DFT results

1. Ca2LaN2 (R-3m), (11-20) surface, 3.7 Å film: DFT-r2SCAN work function φ 1.8 eV
2. MgCu2In (P63/mmc): DFT-HSE06 calculated E_gap 0.0 eV
3. Ba2Al (010) (C2/m), 6.8 Å thick film: vdW-DF2 electronic density of states near the Fermi level (within about 0.2 eV) 1.407 states/eV per atom
4. InGaSe3 (010) (Cc), 11.9 Å thick film: HISS electron affinity (EA) 4.3 eV
5. YSc2Pd3 (P4/mmm): DFT-PBEsol ΔE_f -0.9 eV per atom
6. Ti2TaZn6 (P6/mmm): DFT-r2SCAN cell volume per atom 15 Å^3/atom
7. Y2Sc2AlN5 (100) (C2/m), 18.8 Å thick film: DFT-PBEsol electron affinity (EA) 2.8 eV
8. In2NAs (110) (Pmc21), 16.9 Å thick film: DFT-PBEsol specific surface energy 0.5 J m⁻²
9. Sr2Sc2Ag2TeSe5 (Cm): PET-OMat-S+D3(BJ) (machine-learned potential) cell volume per atom 24 Å^3/atom
10. Hf3TiN4 (C2/m), neutral Hf vacancy (site 3 of 4), 48-atom cell, from the pure elements: r2SCAN+rVV10 (remark: doubtful: it includes the strain energy of another functional's geometry) ΔE_f 2.4 eV
11. RuBC (Amm2): DFT-HSE06 compression modulus 317 GPa
12. TiMoPd6 (Pmm2): DFT-r2SCAN unit-cell parameter a 4.503 Å, b-axis lattice constant 5.450 Å, c-axis lattice parameter 4.829 Å
13. Ni2Cu3Al3 (10-10) (P-62m), 16.8 Å thick film: DFT (LDA) (remark: doubtful: it includes the strain energy of another functional's geometry) specific surface energy 2.2 J m⁻²
14. AgAu3Sn2Ti2Te8 (C2): DFT-PBEsol ΔE_f -0.1 eV per atom
15. rock salt CdS, vanadium substitutional on Cd, doped with 3.7% vanadium: revPBE0 total spin magnetic moment of the cell 3 Bohr magnetons, largest local magnetic moment (spin contribution) 2.691 Bohr magnetons
16. Sc2InSe (R-3m), Sn substitutional on In, 1-in-7 replacement: DFT-PBEsol energy of substitution -0.5 eV